Crystal  System  Theory  Remark  Result
amorphous In-Zn oxide (In:Zn = 1:5)  Zn atom (bonded to 4 O; 2.85 Å from the defect) at interstitial H (charge -1; as a hydroxyl; nearest metals Zn at 2.3 Å, Zn at 2.3 Å, In at 2.5 Å, Zn at 2.6 Å and Zn at 2.6 Å)  DFT-r2SCAN  such values missed their lab check; a learned potential made the glass; it may ionize in a larger cell; metals trap two of the electrons, and in HSE06 such forms are almost never as stable as charge +1; includes a lasting rearrangement of the glass  quadrupole coupling C_Q of ⁶⁷Zn -22.3 MHz; field-gradient asymmetry η 0.40
a-InGaZnO₄ (cooling rate 270 K/ps)  Zn atom (bonded to 4 O at 1.87 to 2.09 Å), defect-free, melt-quenched sample 4  r2SCAN with semicore states  such values missed their lab check; a learned potential made the glass  quadrupole coupling C_Q of ⁶⁷Zn 36.3 MHz
a-In–Ga–Zn–O with cation ratio In:Ga:Zn = 2:2:1  Zn atom (bonded to 5 O at 1.97 to 2.18 Å), defect-free, melt-quenched sample 8  r2SCAN with semicore states  such values missed their lab check; a learned potential made the glass  quadrupole coupling C_Q of ⁶⁷Zn 22.6 MHz
a-In–Ga–Zn–O with cation ratio In:Ga:Zn = 1:1:4  Zn atom (bonded to 4 O; 1.92 Å from the defect) at an O vacancy (charge +2; the missing O was bonded to 1 In and 3 Zn; nearest metals Zn at 1.9 Å, Zn at 2.1 Å, In at 2.2 Å, Zn at 2.5 Å and Zn at 3.6 Å)  DFT-r2SCAN  such values missed their lab check; a learned potential made the glass  quadrupole coupling C_Q of ⁶⁷Zn 24.1 MHz; field-gradient asymmetry η 0.74